Computed values

[MS1] ZrO2 (Pca2_1), -1.5% biaxial strain in the (010) plane (remark: doubtful): mean electron effective mass = 1.89 m_e
[TASK] MgCl2, 2D sheet, +1% biaxial strain in its plane: hole mass (harmonic mean over directions) = 6.752 m_e
[DFT-r2SCAN] BaPbAu2As2 (P-3m1): lattice constant a = 4.489 Å, lattice constant c = 8.767 Å, density = 9.640 g/cm³, mean distance to the nearest neighbour = 2.842 Å, shortest distance from Au to its first shell of neighbours = 2.602 Å, longest distance from Au to its first shell of neighbours = 2.602 Å
[DFT-HSE06] Ca4N2Se (Cmcm), at 20 GPa: lattice constant a = 3.503 Å, lattice constant b = 11.43 Å, lattice constant c = 11.37 Å, density = 3.900 g/cm³, mean distance to the nearest neighbour = 2.337 Å, shortest distance from N to its first shell of neighbours = 2.233 Å
[DFT-HSE06] ScInPbI6 (P312): calculated band gap = 2.65 eV
[DFT-PBEsol] InAl5As4P2 (P3m1): volume = 22.9 Å³/atom
[PBEsol+SOC] FeCo2InN (P4/mmm): net magnetic moment = 0.62 μB/atom
[BEEF-vdW] Na4Cd4P2BiSb (Pm), +3.38% shear strain between [100] and [010]: energy relative to the unstrained cell = 1.544 meV/atom, shear stress = 0.519 GPa